r²SCAN predicts that the 121Sb Mössbauer spectrum of Ti10Sb6P in P-31m, trigonal has an isomer shift (IS) at the Sb site relative to InSb of 1.97 mm/s, an eQV_zz(Sb) of 5.03 mm/s, an electric field gradient V_zz at Sb of 11.5 ×10²¹ V/m² and an electric field gradient asymmetry η at the antimony nucleus of 0.98.

r2SCAN+rVV10 predicts that the 121Sb Mössbauer spectrum of La2AgSb (lanthanum silver antimonide) in P4/mmm, tetragonal has an isomer shift (IS) at the Sb site relative to InSb of 0.99 mm/s, an eQV_zz(Sb) of 3.45 mm/s, an electric field gradient V_zz at Sb of -7.87 ×10²¹ V/m² and an electric field gradient asymmetry η at the antimony nucleus of 0.00.

r²SCAN gives the 121Sb Mössbauer spectrum of FeIn2SbO7 in Imma an isomer shift (IS) at the Sb site relative to InSb of 8.31 mm/s, an eQV_zz(Sb) of -4.33 mm/s, an electric field gradient V_zz at Sb of 9.87 ×10²¹ V/m² and an electric field gradient asymmetry η at the antimony nucleus of 0.35.

r²SCAN predicts that the 121Sb Mössbauer spectrum of Bi6SbO12 in R-3, rhombohedral has an isomer shift (IS) at the Sb site relative to InSb of 7.83 mm/s, an eQV_zz(Sb) of -0.76 mm/s, an electric field gradient V_zz at Sb of 1.73 ×10²¹ V/m² and an electric field gradient asymmetry η at the antimony nucleus of 0.00.

r²SCAN predicts that the 121Sb Mössbauer spectrum of SrRh6Sb3As in P-6m2, hexagonal has an isomer shift (IS) at the Sb site relative to InSb of 1.71 mm/s, an eQV_zz(Sb) of -4.89 mm/s, an electric field gradient V_zz at Sb of 11.1 ×10²¹ V/m² and an electric field gradient asymmetry η at the antimony nucleus of 0.83.

r²SCAN predicts that the 121Sb Mössbauer spectrum of Ti5Ga2Sb (titanium gallium antimonide) in I4/mcm, tetragonal has an isomer shift (IS) at the Sb site relative to InSb of 2.43 mm/s, an eQV_zz(Sb) of -1.67 mm/s, an electric field gradient V_zz at Sb of 3.81 ×10²¹ V/m² and an electric field gradient asymmetry η at the antimony nucleus of 0.17.

r²SCAN gives the 121Sb Mössbauer spectrum of Rh2GeSb in Pmn21 an isomer shift (IS) at the Sb site relative to InSb of 1.39 mm/s, an eQV_zz(Sb) of 5.56 mm/s, an electric field gradient V_zz at Sb of -12.7 ×10²¹ V/m² and an electric field gradient asymmetry η at the antimony nucleus of 0.69.

r2SCAN+rVV10 predicts that the 121Sb Mössbauer spectrum of KNa2SbCl6 in R3, rhombohedral has an isomer shift (IS) at the Sb site relative to InSb of -10.39 mm/s, an eQV_zz(Sb) of 1.20 mm/s, an electric field gradient V_zz at Sb of -2.74 ×10²¹ V/m² and an electric field gradient asymmetry η at the antimony nucleus of 0.00.

r2SCAN+rVV10 gives the 121Sb Mössbauer spectrum of Rb2LiTiSb2 (rubidium lithium titanium antimonide) in Ibam, orthorhombic an isomer shift (IS) at the Sb site relative to InSb of 1.23 mm/s, an eQV_zz(Sb) of -4.19 mm/s, an electric field gradient V_zz at Sb of 9.56 ×10²¹ V/m² and an electric field gradient asymmetry η at the antimony nucleus of 0.44.

r²SCAN predicts that the 121Sb Mössbauer spectrum of TiSb(PO4)3 in R3c, rhombohedral has an isomer shift (IS) at the Sb site relative to InSb of 10.56 mm/s, an eQV_zz(Sb) of -0.34 mm/s, an electric field gradient V_zz at Sb of 0.78 ×10²¹ V/m² and an electric field gradient asymmetry η at the antimony nucleus of 0.00.

r2SCAN+rVV10 gives the 121Sb Mössbauer spectrum of Sr2Pt2Sb (strontium platinum antimonide) in Immm, orthorhombic an isomer shift (IS) at the Sb site relative to InSb of 1.43 mm/s, an eQV_zz(Sb) of 8.58 mm/s, an electric field gradient V_zz at Sb of -19.6 ×10²¹ V/m² and an electric field gradient asymmetry η at the antimony nucleus of 0.17.

r²SCAN gives the 121Sb Mössbauer spectrum of PdPt9Sb2 (palladium platinum antimonide) in P4/mmm, tetragonal an isomer shift (IS) at the Sb site relative to InSb of 0.62 mm/s, an eQV_zz(Sb) of 0.66 mm/s, an electric field gradient V_zz at Sb of -1.50 ×10²¹ V/m² and an electric field gradient asymmetry η at the antimony nucleus of 0.00.

r²SCAN predicts that the 121Sb Mössbauer spectrum of MgPt7Sb2 in I4/mmm has an isomer shift (IS) at the Sb site relative to InSb of 2.19 mm/s, an eQV_zz(Sb) of 1.29 mm/s, an electric field gradient V_zz at Sb of -2.93 ×10²¹ V/m² and an electric field gradient asymmetry η at the antimony nucleus of 0.00.

r2SCAN+rVV10 gives the 121Sb Mössbauer spectrum of Sb(SeO3)2 in R3 an isomer shift (IS) at the Sb site relative to InSb of -3.09 mm/s, an eQV_zz(Sb) of 1.49 mm/s, an electric field gradient V_zz at Sb of -3.40 ×10²¹ V/m² and an electric field gradient asymmetry η at the antimony nucleus of 0.00.

r²SCAN predicts that the 121Sb Mössbauer spectrum of ZrSb4O12 in I4/mmm, tetragonal has an isomer shift (IS) at the Sb site relative to InSb of 8.67 mm/s, an eQV_zz(Sb) of 5.21 mm/s, an electric field gradient V_zz at Sb of -11.9 ×10²¹ V/m² and an electric field gradient asymmetry η at the antimony nucleus of 0.58.

r2SCAN+rVV10 predicts that the 121Sb Mössbauer spectrum of Tl3SbSe3 in P2_13, cubic has an isomer shift (IS) at the Sb site relative to InSb of -3.67 mm/s, an eQV_zz(Sb) of 8.50 mm/s, an electric field gradient V_zz at Sb of -19.4 ×10²¹ V/m² and an electric field gradient asymmetry η at the antimony nucleus of 0.00.

r²SCAN predicts that the 121Sb Mössbauer spectrum of Li2PdSb (lithium palladium antimonide) in F-43m, cubic has an isomer shift (IS) at the Sb site relative to InSb of 1.77 mm/s and an eQV_zz(Sb) of 0.00 mm/s.

r²SCAN predicts that the 121Sb Mössbauer spectrum of Ti2Ni2SnSb in R3m has an isomer shift (IS) at the Sb site relative to InSb of 2.82 mm/s, an eQV_zz(Sb) of 0.33 mm/s, an electric field gradient V_zz at Sb of -0.76 ×10²¹ V/m² and an electric field gradient asymmetry η at the antimony nucleus of 0.00.

r²SCAN gives the 121Sb Mössbauer spectrum of Zn2GaSbO6 in R3 an isomer shift (IS) at the Sb site relative to InSb of 7.91 mm/s, an eQV_zz(Sb) of -0.21 mm/s, an electric field gradient V_zz at Sb of 0.49 ×10²¹ V/m² and an electric field gradient asymmetry η at the antimony nucleus of 0.00.

r2SCAN+rVV10 gives the 121Sb Mössbauer spectrum of FeSbO2Br in P2_1, monoclinic an isomer shift (IS) at the Sb site relative to InSb of -5.10 mm/s, an eQV_zz(Sb) of 12.70 mm/s, an electric field gradient V_zz at Sb of -29.0 ×10²¹ V/m² and an electric field gradient asymmetry η at the antimony nucleus of 0.15.

r2SCAN+rVV10 predicts that the 121Sb Mössbauer spectrum of Cs2Li4BiSb in Pmm2 has an isomer shift (IS) at the Sb site relative to InSb of 1.64 mm/s, an eQV_zz(Sb) of -2.42 mm/s, an electric field gradient V_zz at Sb of 5.51 ×10²¹ V/m² and an electric field gradient asymmetry η at the antimony nucleus of 0.30.

r2SCAN+rVV10 gives the 121Sb Mössbauer spectrum of Ca2InBiSb (calcium indium bismuth antimonide) in P2_1/m, monoclinic an isomer shift (IS) at the Sb site relative to InSb of 1.36 mm/s, an eQV_zz(Sb) of -9.17 mm/s, an electric field gradient V_zz at Sb of 20.9 ×10²¹ V/m² and an electric field gradient asymmetry η at the antimony nucleus of 0.28.

r²SCAN predicts that the 121Sb Mössbauer spectrum of In2NpSbO8 in Cmmm, orthorhombic has an isomer shift (IS) at the Sb site relative to InSb of 8.01 mm/s, an eQV_zz(Sb) of 3.80 mm/s, an electric field gradient V_zz at Sb of -8.66 ×10²¹ V/m² and an electric field gradient asymmetry η at the antimony nucleus of 0.67.

r²SCAN predicts that the 121Sb Mössbauer spectrum of Na4Pu3SbS8 in R-3m has an isomer shift (IS) at the Sb site relative to InSb of -8.89 mm/s, an eQV_zz(Sb) of 1.54 mm/s, an electric field gradient V_zz at Sb of -3.51 ×10²¹ V/m² and an electric field gradient asymmetry η at the antimony nucleus of 0.00.

r2SCAN+rVV10 gives the 121Sb Mössbauer spectrum of Tl2ScSbTe4 in P2/m, monoclinic an isomer shift (IS) at the Sb site relative to InSb of -6.52 mm/s, an eQV_zz(Sb) of -1.23 mm/s, an electric field gradient V_zz at Sb of 2.79 ×10²¹ V/m² and an electric field gradient asymmetry η at the antimony nucleus of 0.69.

r2SCAN+rVV10 predicts that the 121Sb Mössbauer spectrum of Sn2SbTe in I4_1/amd, tetragonal has an isomer shift (IS) at the Sb site relative to InSb of -0.97 mm/s, an eQV_zz(Sb) of 4.18 mm/s, an electric field gradient V_zz at Sb of -9.54 ×10²¹ V/m² and an electric field gradient asymmetry η at the antimony nucleus of 0.00.

r²SCAN predicts that the 121Sb Mössbauer spectrum of Ag2MnSbS4 in Pmn2_1, orthorhombic has an isomer shift (IS) at the Sb site relative to InSb of -4.12 mm/s, an eQV_zz(Sb) of 2.08 mm/s, an electric field gradient V_zz at Sb of -4.75 ×10²¹ V/m² and an electric field gradient asymmetry η at the antimony nucleus of 0.05.

r²SCAN gives the 121Sb Mössbauer spectrum of Hf2ZrSb (hafnium zirconium antimonide) in Cmcm, orthorhombic an isomer shift (IS) at the Sb site relative to InSb of 2.40 mm/s, an eQV_zz(Sb) of 1.96 mm/s, an electric field gradient V_zz at Sb of -4.47 ×10²¹ V/m² and an electric field gradient asymmetry η at the antimony nucleus of 0.23.

r2SCAN+rVV10 predicts that the 121Sb Mössbauer spectrum of ordered Rb0.5K0.5ZnSb in P-3m1, trigonal has an isomer shift (IS) at the Sb site relative to InSb of 1.32 mm/s, an eQV_zz(Sb) of 5.05 mm/s, an electric field gradient V_zz at Sb of -11.5 ×10²¹ V/m² and an electric field gradient asymmetry η at the antimony nucleus of 0.00.

r2SCAN+rVV10 predicts that the 121Sb Mössbauer spectrum of Cs2PtSb2 (cesium platinum antimonide) in Cmcm, orthorhombic has an isomer shift (IS) at the Sb site relative to InSb of 0.03 mm/s, an eQV_zz(Sb) of -9.79 mm/s, an electric field gradient V_zz at Sb of 22.3 ×10²¹ V/m² and an electric field gradient asymmetry η at the antimony nucleus of 0.26.

r2SCAN+rVV10 gives the 121Sb Mössbauer spectrum of Sn3SbSe6 in P21/m an isomer shift (IS) at the Sb site relative to InSb of -7.05 mm/s, an eQV_zz(Sb) of -1.18 mm/s, an electric field gradient V_zz at Sb of 2.70 ×10²¹ V/m² and an electric field gradient asymmetry η at the antimony nucleus of 0.80.

r²SCAN predicts that the 121Sb Mössbauer spectrum of Sr3SbBO3 in P6_3/mmc, hexagonal has an isomer shift (IS) at the Sb site relative to InSb of 1.76 mm/s, an eQV_zz(Sb) of 0.68 mm/s, an electric field gradient V_zz at Sb of -1.56 ×10²¹ V/m² and an electric field gradient asymmetry η at the antimony nucleus of 0.00.